Calculated properties

TlAgTe [Pnma], Te on Tl's site
functional: DD-RSH-CAM
remark: further charges may be stable
transition level above valence band (+1/-1): 0.22 eV
transition level below conduction band (+1/-1): 0.85 eV

InNbO₄ [C2/m], In vacancy
functional: r²SCAN with HSE06 band edges
remark: further charges may be stable
transition level above valence band (+3/+2): 0.51 eV

AuFeLa₃ [C2/m], recoil-free γ-ray resonance absorption by gold-197
functional: r²SCAN
quadrupole splitting (Au): -2.42 mm/s
field gradient Vzz (Au): -22.5 ×10²¹ V/m²
field gradient's asymmetry (Au): 0.29

GaIrZr [Pnma]
functional: r²SCAN
quadrupole coupling size (Ir): 478 MHz
highest NQR line (Ir): 256 MHz

CaFeTi(PO4)3 [R3c], at 300 K
functional: r²SCAN+U
lattice thermal conductivity (a): 2.3 W/(m K)
lattice thermal conductivity (b): 2.3 W/(m K)
lattice thermal conductivity (c): 1.9 W/(m K)

Ga₂MnS₃Se [P1]
functional: r²SCAN
rms displacement along one axis at 298 K (Mn): 0.114 Å
rms displacement along one axis at 298 K (Ga): 0.102 Å
rms displacement along one axis at 298 K (Se): 0.104 Å
rms displacement along one axis at 298 K (S): 0.105 Å

rhombohedral LaAlO3 [R-3c], Mg on Al's site next to N on O's site
functional: HSE06
binding energy (positive if they attract) (Fermi level at the valence band's top): 0.87 eV
binding energy (positive if they attract) (Fermi level at mid-gap): -0.48 eV
binding energy (positive if they attract) (Fermi level at the conduction band's bottom): -0.48 eV

matlockite-type BiIO
functional: r²SCAN+rVV10 and r²SCAN
electron polaron mass: 0.54 m_e
hole polaron mass: 1.6 m_e

La2IrGa7 [P-4m2], 193Ir Mössbauer spectrum
functional: r²SCAN
quadrupole splitting (Ir): -2.33 mm/s
field gradient Vzz (Ir): -15.1 ×10²¹ V/m²
field gradient's asymmetry (Ir): 0.00

Cu₃Mo₂O₉ [P1̄], calculated at 300 K
functional: r²SCAN
four phonon percent of heat carrying phonons scattering: 15
tunnelling percent of conductivity: 38

Cu₃S₃TaTe [R3m]
functional: GW (G₀W₀@r²SCAN)
theoretical least direct gap: 3.17 eV
theoretical band gap with spin-orbit coupling: 2.57 eV
theoretical least direct gap with spin-orbit coupling: 3.15 eV

La2CoAlO6 [R-3], holes
functional: HSE06+SOC
Seebeck coefficient at 600 K (doping 1e+18 per cm³): 864 μV/K
Seebeck coefficient at 600 K (doping 1e+19 per cm³): 665 μV/K
Seebeck coefficient at 600 K (doping 1e+20 per cm³): 467 μV/K
Seebeck coefficient at 600 K (doping 1e+21 per cm³): 270 μV/K

CoCrSi [Pnma], neutral Si vacancy, Si-rich regime
functional: r²SCAN
defect formation energy: 4.03 eV

F₁₀IrRb₄ [I4/m]
functional: r²SCAN
field gradient Vzz (Ir): 27.4 ×10²¹ V/m²
field gradient's asymmetry (Ir): 0.00

BaF₇Ta [Pa3̄], W dopant on a Ta site
functional: r²SCAN with HSE06 band edges
transition level above valence band (+1/0): 5.13 eV
transition level below conduction band (+1/0): 2.93 eV
transition level above valence band (0/-1): 6.34 eV
transition level below conduction band (0/-1): 1.72 eV

AgBiCl₆Cs₂ double perovskite, based on the r²SCAN-rVV10 crystal structure
functional: G₀W₀@HSE06
theoretical band gap: 3.93 eV
expt.: band gap = 2.77 eV (elpasolite (double perovskite), powder, indirect)

Eu₃O₆Sb [R3̄]
functional: HSE06
theoretical band gap: 0.14 eV

OSn [Pmn2₁], Li dopant on a Sn site
functional: r²SCAN+rVV10 with HSE06 band edges
remark: further charges may be stable
transition level above valence band (+1/-1): 0.14 eV

Fr₂O₁₂W₃Zr [C2], antisite W on the Zr sublattice, at the chemical potential limit most favorable to the defect
functional: r²SCAN with HSE06 band edges
remark: further charges may be stable
formation energy with Fermi level in mid gap: -3.17 eV

Br₆LaSnTl [P3̄1c]
functional: HSE06
theoretical band gap: 3.79 eV

Ba₂HgS₅Th [Cmc2₁]
functional: r²SCAN+rVV10
field gradient Vzz (Hg): 45.7 ×10²¹ V/m²
field gradient's asymmetry (Hg): 0.40
quadrupole coupling size (Hg): 427 MHz
highest NQR line (Hg): 219 MHz

SiTe₂ [P2₁/c], hole transport
functional: r²SCAN+SOC
remark: The undoped crystal's own electrons and holes change the coefficient by 10 μV/K or more up to 10¹⁸ per cm³ at 900 K, and the second set's often at heavier doping and lower temperature too. Those values hang on the gap, and on giving electrons and holes the same relaxation time. r2SCAN usually makes a gap too narrow. HSE06 gives these bands a gap of 1.17 eV
highest power factor over relaxation time (300 K): 9.7 ×10¹⁰ W/(m K² s)

K₄P₃ [Cmcm], hole transport
functional: r²SCAN+SOC
remark: The undoped crystal's own electrons and holes change the coefficient by 10 μV/K or more up to 10²¹ per cm³ at 300 K, up to 10²¹ at 600 K and up to 10²¹ at 900 K, and the second set's often at heavier doping and lower temperature too. Those values, of which some even have their sign reversed, hang on the overlap, and on giving electrons and holes the same relaxation time. r2SCAN can close a real gap. HSE06 gives these bands no gap
Seebeck coefficient at 900 K (doping 1e+20 per cm³): 3 μV/K
Seebeck coefficient at 900 K (doping 1e+21 per cm³): -6 μV/K

IrPd₂Se₆ [C2/m]
functional: r²SCAN+rVV10
field gradient Vzz (Ir): 12.0 ×10²¹ V/m²
field gradient's asymmetry (Ir): 0.22
quadrupole coupling size (Ir): 237 MHz
highest NQR line (Ir): 119 MHz